{"formula": "the reaction cyclo[CH(SiI)CHCHCHCH]* → cyclo[CH(Si)CHCHCHCH]* + I* on Si-terminated TiSi(210) (axes b < c < a)", "xc": "RPBE//rev-vdW-DF2", "remark": "not checked against measurements", "reaction energy at infinite separation of the adsorbed species [eV]": 0.23}